First-principles data

MoO12Sc6 (space group R-3); r²SCAN (remark: without LO-TO splitting); highest optical phonon frequency at Γ 804 cm^-1